[r²SCAN+rVV10] Fe2Ba4Te4Br5 (#87): total magnetic moment per atom = 0.00 μB/atom
[DFT (r2SCAN)] Cr2Gd2C3 (#12): total magnetic moment per atom = 1.80 μB/atom
[r²SCAN+rVV10] PbFCl-type calcium bromide fluoride (#129): total magnetic moment per atom = 0.00 μB/atom
[DFT (r2SCAN)] RhFe2P (#82): total magnetic moment per atom = 1.42 μB/atom
[DFT-PBE] RhCsP (#129): total magnetic moment per atom = 0.00 μB/atom
[DFT (r2SCAN)] AlPt4Si (#141): total magnetic moment per atom = 0.00 μB/atom
[DFT (r2SCAN)] Be3Sr2O5 (#150): total magnetic moment per atom = 0.00 μB/atom
[r²SCAN+rVV10] PbCdSe2 (P63mc): total magnetic moment per atom = 0.00 μB/atom